- wurtzite Al$_{0.67}$Sc$_{0.33}$N(0001) capacitor with short-circuited Al(111) electrodes, monodomain ferroelectric 6 cation layers thick, fcc Al strained to be commensurate with it, less abundant cation ordered into zigzag chains, sharp interfaces: r2SCAN+rVV10 (remark: not checked against measurements) mean bulk cation–anion polar displacement along the out-of-plane direction 0.50 Å
- shorted metal-ferroelectric-metal structure of Pca2_1 ZrO$_{2}$(001) with Ir(111) as top and bottom electrodes, 8 cation monolayers, single-domain state, abrupt contacts to face-centred cubic Ir strained onto the film, P defined relative to centrosymmetric cubic fluorite: r2SCAN+rVV10 (remark: not checked against measurements) mean bulk cation–anion polar displacement along the out-of-plane direction 0.29 Å
- a shorted capacitor of wurtzite AlN (0001) between Pt(110) electrodes, 8 cation planes thick, fcc Pt strained to fit the film, abrupt single-domain model: r2SCAN+rVV10 (remark: not checked against measurements) mean bulk cation–anion polar displacement along the out-of-plane direction 0.59 Å
- a shorted capacitor of polar (Pca21) HfO2 (001) between TaN(001) electrodes, 8 cation planes thick, rock-salt TaN strained to fit the film, abrupt single-domain model, polarization counted from cubic fluorite: r2SCAN+rVV10 (remark: not checked against measurements) mean bulk cation–anion polar displacement along the out-of-plane direction 0.29 Å
- short-circuited capacitor of tetragonal P4mm BaTiO$_{3}$(001) with Ir-terminated IrAl(001) electrodes, 17-cation-layer film, TiO$_{2}$ termination, CsCl-structured IrAl strained to the film lattice, abrupt monodomain model: r2SCAN+rVV10 (remark: not checked against measurements) mean bulk cation–anion polar displacement along the out-of-plane direction 0.14 Å